Computed values

Calculations on Au on Si's site next to C on Si's site in diamond cubic Si (Fd-3m) (charge +1) with r2SCAN (remark: such values missed their lab check; one k-point can split like atoms by about 0.3 eV; the frozen core may make Si's shifts 10 to 20% too large) yield an initial-state Si 2p binding-energy shift from the perfect crystal (one atom 4.5 Å from the defect's centre, the lower in value of 2 sorts there) of -0.02 eV and an initial-state Si 2p binding-energy shift from the perfect crystal (mean over 2 atoms 4.5 Å from the defect's centre, the higher in value of 2 sorts there) of 0.06 eV.